Computed values

* Ni7Pt5 [P1, #1]: r2SCAN plasma frequency 4.50 eV, rms Fermi velocity 3.61 ×10⁵ m/s, resistivity times mean free path 11.1 ×10⁻¹⁶ Ω m², lowest plasma frequency 4.25 eV, highest plasma frequency 4.87 eV, resistivity times mean free path along best axis 9.34 ×10⁻¹⁶ Ω m²
* Hf2Ni2P3 [C2/m, #12]: r2SCAN plasma frequency 2.58 eV, rms Fermi velocity 3.16 ×10⁵ m/s, resistivity times mean free path 25.9 ×10⁻¹⁶ Ω m², lowest plasma frequency 2.51 eV, highest plasma frequency 2.62 eV, resistivity times mean free path along best axis 24.0 ×10⁻¹⁶ Ω m²
* Sc5TiC4 [C2/m, #12]: r2SCAN plasma frequency 1.76 eV, rms Fermi velocity 2.92 ×10⁵ m/s, resistivity times mean free path 54.0 ×10⁻¹⁶ Ω m², lowest plasma frequency 1.09 eV, highest plasma frequency 2.12 eV, resistivity times mean free path along best axis 39.4 ×10⁻¹⁶ Ω m²
* ZrTaAl [Imma]: r2SCAN plasma frequency 3.64 eV, rms Fermi velocity 3.18 ×10⁵ m/s, resistivity times mean free path 12.8 ×10⁻¹⁶ Ω m², lowest plasma frequency 3.54 eV, highest plasma frequency 3.77 eV, resistivity times mean free path along best axis 12.1 ×10⁻¹⁶ Ω m²